## Hf2SnC MAX phase (P63/mmc)
DFT (r2SCAN) results
ΔHf: -0.83 eV atom⁻¹

## orthorhombic Sc2HfN3 (Immm, no. 71)
DFT (r2SCAN) results
ΔHf: -2.17 eV atom⁻¹

## orthorhombic KSi25P5 (Imm2, no. 44)
r2SCAN+rVV10 results
fractional area of the dominant set of symmetry-equivalent faces on the Wulff polyhedron: 73 %

## orthorhombic IrGe(011) slab (Pnma, no. 62)
RPBE results
CO adsorption energy (RPBE): -1.21 eV